Ta₃Fe₈Pt intermetallic (R3m, No. 160); r²SCAN; calculated band gap 0.0 eV
cesium thallium indium fluoride Cs₂TlInF₆ (Fm3̄m, No. 225); HSE; calculated band gap 5.3 eV
ZrTiRh4Zn2 (P4/mmm); r²SCAN; calculated band gap 0.0 eV
Sm3Cu3Sb4 (I-43d); r²SCAN (remark: 4f levels left out); calculated band gap 0.4 eV
lithium bismuth sulfide LiBi₃S₅ (C2/m, No. 12); HSE; calculated band gap 1.8 eV
potassium lithium yttrium telluride KLiY₂Te₄ (Cmcm, No. 63); r2SCAN+rVV10; calculated band gap 1.2 eV
LiSr2IO6 (C2/m); HSE; calculated band gap 4.6 eV
yttrium ruthenium telluride Y₆RuTe₅ (C2/m, No. 12); HSE; calculated band gap 0.0 eV
NaLaCoWO₆ (P2₁, No. 4); HSE; calculated band gap 3.6 eV
yttrium copper selenide Y₄CuSe₃ (Cmmm, No. 65); HSE; calculated band gap 0.0 eV
yttrium aluminum nitride Y₃AlN (Cmcm, No. 63); r²SCAN; calculated band gap 0.0 eV
V₅Ru₄Pt intermetallic (P4/mmm, No. 123); r²SCAN; calculated band gap 0.0 eV
Y2MgSnO6 (R3); HSE; calculated band gap 5.4 eV
SrBiMnFeO6 (R3); HSE; calculated band gap 2.5 eV
RbMoO3(IO3) (Pna21); HSE; calculated band gap 3.8 eV; vs expt.: band gap = 3.1 eV (approximate)
Ba6Ag5Bi (Immm); r²SCAN; calculated band gap 0.0 eV